tetragonal ZrO$_{2}$:Ge,Ce (P42/nmc, 3.12% Ge and 3.12% Ce relative to all cations), stress-free, one quasi-random Zr30GeCeO64 cell / r²SCAN+rVV10 (remark: this method missed its lab check) / mean static dielectric constant at fixed strain 41.4 / ε$_{min}$^S (static, smallest principal value) 19.9 / intermediate principal static dielectric constant at constant strain 51.6 / largest principal low-frequency dielectric constant, clamped (fixed strain) 52.6